First-principles data

According to HSE06@PBE, trigonal LaLuO3 in P3m1 (uniaxially strained by +0.75% along [11-20]) has a calculated direct gap Eg,dir of 6.288 eV. In the lab, unstrained LaLuO3 (perovskite, Pnma) shows an optical gap of 5.6 eV.
According to HSE, tetragonal LaAg2BiO2Se2 in P4mm has a calculated direct gap Eg,dir of 1.300 eV.
At the DD-RSH-CAM level, C7H7NO2S4 in P21/c shows a calculated direct gap Eg,dir of 3.448 eV.
According to optB86b-vdW, monoclinic benzene (C6H6) has a calculated direct gap Eg,dir of 4.312 eV.
At the sX-LDA level, monoclinic CoSnTe in P2_1/c (using the RhSnTe cell parameters) (remark: doubtful: the gap is so narrow that the bands may be crossed or inverted) shows a calculated direct gap Eg,dir of 0.102 eV.
According to GW (G0W0@HSE06), tetragonal BaCaZr2O6 in P4/mmm (using the BaCaTi2O6 cell parameters) has a calculated direct gap Eg,dir of 5.698 eV.
At the PBEsol+D3(BJ) level, C2H6Se6 in P21/c (-1.5% uniaxial strain along [010], other dimensions held) shows a calculated direct gap Eg,dir of 0.650 eV.
According to HSE, rhombohedral InGa3P2As2 in R3m (8 GPa) (remark: doubtful: the cell isn't fully relaxed) has a calculated direct gap Eg,dir of 1.390 eV.